First-principles data

We ran r2SCAN+rVV10 on HCOOH adsorbed on Ru(0001) precovered with 1 ML H in fcc hollows (associative (non-dissociative) adsorption at 0.99 nm⁻²) and found that its d_min(O_ads···Ru_surf), nonbonded is 3.27 Å, its largest change in C–O bond distance upon adsorption is -0.010 Å, its largest change in O–H bond distance upon adsorption is 0.006 Å and its largest change in C–H bond distance upon adsorption is 0.001 Å.

When Br on O's site in B-Ta2O5 (space group C2/c) (on the 4e site with 2 Ta neighbours at a mean 1.91 Å) is calculated with r²SCAN, the nearest-neighbour Br–O distance, charge state +3 is 1.85 Å, the distance of the Br atom from the lattice site, charge +3 is 0.83 Å, the nearest-neighbour Br–Ta distance, charge state +1 is 2.51 Å and the distance of the Br atom from the lattice site, charge +1 is 0.58 Å.

We ran r²SCAN on mode I cleavage on (010) in nickel monosilicide (space group No. 62) (MnP prototype, lattice parameters b < a < c, cut across a 1.67 Å interplanar gap, each side ending in Ni and Si) and found that its rigid-body separation energy E_sep at a crack opening of 0.15 Å is 0.125 J m-2, its rigid-body separation energy E_sep at a crack opening of 0.3 Å is 0.446 J m-2, its rigid-body separation energy E_sep at a crack opening of 0.45 Å is 0.874 J m-2, its rigid-body separation energy E_sep at a crack opening of 0.6 Å is 1.341 J m-2, its rigid-body separation energy E_sep at a crack opening of 0.8 Å is 1.951 J m-2 and its rigid-body separation energy E_sep at a crack opening of 1.05 Å is 2.609 J m-2.

When Ga-site Te in free-standing GaTe single layer is calculated with rev-vdW-DF2, the thermodynamically stable charge state with the Fermi level at mid-gap is 0.00 e.

When the gas-phase reaction Si(OMe)3(OCH2CF3) → Si(OMe)3 + OCH2CF3 is calculated with ωB97M-V//PBE0-D3(BJ) (remark: not checked against measurements), the ΔH_diss(298 K) of the bond is 531.9 kJ mol⁻¹, the ΔG_rxn at 298 K and 1 bar is 472 kJ mol⁻¹, the ΔG_rxn at 500 K and 1 bar is 430 kJ mol⁻¹ and the ΔG_rxn at 700 K and 1 bar is 387 kJ mol⁻¹.

When the band of the N-H stretch of NH bonded to Al and N (one mode per cell) at the reacting site after the step N2H4(g) → N2H3* + H* (at two bonded surface atoms (bare Al and bare N)) on clean AlN(10-10) (1.2 nm² surface cell) is calculated with rev-vdW-DF2 (remark: the product may have lower forms), the harmonic vibrational wavenumber ν̃ is 3387 1/cm.

When one H2O molecule in amorphous Al2O3 network (guest in the most stable position of one cell, its centre 1.59 Å from the nearest atom of the empty glass, nearest guest–host pair H–O at 1.64 Å) is calculated with r2SCAN on r2SCAN+rVV10 geometries (remark: not checked against measurements; a learned potential made the glass; bonds of the glass change; for the intact gas, which may also react with the glass), the solution energy (relative to the free gas, negative if bound) is -0.96 eV.

When the reaction SiH2Cl2(g) → SiHCl2* + H* (dissociative adsorption) at neighbouring atoms of two dimers in one row (bare Ge and bare Ge) on adsorbate-free Si(001)-(2×1) (2.36 nm² supercell) is calculated with transition-state theory on r2SCAN+rVV10 (remark: this method missed its lab check on barriers; a state with two lone dangling bonds may have a lower, spin-polarized form), the log10[k(800 °C)/s⁻¹], starting from the adsorbed state is 9.9 and the log10[k(1000 °C)/s⁻¹], starting from the adsorbed state is 10.2.

We ran r²SCAN on wurtzite GaN with 25% Mg and 12.5% Ta on the cation sublattice (stress-free, Ga30Mg12Ta6N48 SQS supercell, one configuration) (remark: not checked against measurements) and found that its a is 3.266 Å and its unit-cell dimension along the c axis is 5.232 Å.

When the oxidation of the Si–H bond in Si(OH)F2-H by HO2⁻ in water (3 extra explicit H2O, [etchant] = 1 M, multistep oxidation pathway) is calculated with ωB97M-V/SMD//B3LYP-D4 (remark: this method missed its lab check; probably too high, as this functional overestimates saddles with a long O-O bond), the effective activation Gibbs energy at 25 °C (maximum rise above the lowest preceding minimum, reactants and off-path minima included) is 83.0 kJ mol⁻¹, the log10 k (Eyring, per bond, k in s⁻¹, 25 °C, 1 M etchant) is -1.7 and the log10 of the dilute-limit bimolecular TST rate constant per bond in M⁻¹ s⁻¹ at 25 °C is 7.3.

We ran HSE06 ΔSCF on r2SCAN geometries on an O atom (of a hydroxyl; neighbours Zn at 1.97 Å (which has 5 O), In at 2.31 Å (5 O), In at 2.34 Å (5 O); H at 0.998 Å; 1.0 Å from the defect) at interstitial H (charge +1; as a hydroxyl; nearest metals Zn at 2.3 Å, Zn at 2.3 Å, In at 2.6 Å, In at 2.9 Å and In at 3.0 Å) in amorphous In-Ga-Zn oxide (In:Ga:Zn = 3:1:2) (remark: a learned potential made the glass; without the cell's charged background, about 0.2 eV higher per unit of positive charge) and found that its O 1s binding energy relative to the average for oxygen in the defect-free film is 1.48 eV.

We ran PBEsol on the band of the Hf-N stretch of N bonded to two C and Hf (mixed with the rock of CH3 bonded to N; the higher in wavenumber of 2 such; one mode per cell) at the reacting site before the step O-H* + O-Hf(C5H5)(NMe2)2* → (O)2Hf(C5H5)(NMe2)* + HNMe2 (earlier: HfCp(NMe2)3 binds at O-H and loses NMe2 as HNMe2) on amorphous SiO2 surface model (OH coverage = 4.1 nm⁻²) (1.5 nm² surface cell) (remark: one small patch, and a learned potential made the glass) and found that its average interatomic distance in the bonds that stretch is 1.999 Å.

When gaseous AlMe(SiH3)⁺ (singlet, cation of: methyl(silyl)aluminium) is calculated with ωB97X-D3(BJ), the ZPE correction is 1.646 eV.

We ran HSE06 on S on Si's site next to interstitial C in diamond cubic Si (space group Fd-3m) (charge +1, spin 1/2, about Cs symmetry, nucleus: Si with 4 Si at 2.34 to 2.36 Å, 3.37 Å from the atom with the most spin, mean of 2 alike) and found that its spin-up minus spin-down electron count in the atom's Voronoi cell is 0.037 electrons, its atomic s spin population ρ_s (PAW sphere) is 0.003 electrons, its l = 1 component of the spin population in the atom's PAW sphere is 0.016 electrons and its N_d↑ − N_d↓ in the atom's PAW sphere is 0.001 electrons.

When the isolated neutral Rb–Hf diatomic system (lowest-energy electronic solution found, head-on encounter, energy as E_CM) is calculated with scalar-relativistic LDA (remark: not checked against measurements), the minimum approach distance at an energy of 300 eV is 0.928 Å, the minimum approach distance at an energy of 1000 eV is 0.684 Å and the minimum approach distance at an energy of 3000 eV is 0.506 Å.

When an O atom (bonded to 1 Ga and 2 Zn; 3.70 Å from the defect) at an O vacancy holding one H (charge -1; as H on metal; the missing O was bonded to 1 In and 2 Ga; nearest metals Ga at 1.6 Å, In at 1.6 Å, Ga at 2.2 Å, In at 3.1 Å and Ga at 3.6 Å) in a-InGaZnO4 obtained at a quenching rate of 3 K ps⁻¹ is calculated with r²SCAN (remark: not checked against measurements; a learned potential made the glass; metals trap two of the electrons, and in HSE06 such forms are almost never as stable as charge +1; without the cell's charged background, about 0.2 eV higher per unit of positive charge; with the core hole its sign may differ), the initial-state O 1s core-level shift (CLS) from the mean O binding energy in the defect-free film is -0.04 eV and the O 1s binding energy shift in the initial-state approximation, relative to the same atom without the defect is -0.11 eV.